DFT results

RPBE predicts that Ge2SnSiO8 [P1] (remark: doubtful: it includes the strain energy of another functional's geometry) has an energy of formation of -1.65 eV per atom.
PBEsol gives ordered W₀.₅Mo₀.₅N [No. 58] (remark: doubtful: it includes the strain energy of another functional's geometry) an energy of formation of -0.71 eV per atom.
revTPSS predicts that ordered Hf₀.₅Zr₀.₅GeO₄ [No. 89] (remark: doubtful: it includes the strain energy of another functional's geometry) has an energy of formation of -2.61 eV per atom.
r2SCAN+D3(BJ) gives ordered ZnS₀.₅Se₀.₅ [No. 156] an energy of formation of -0.91 eV per atom.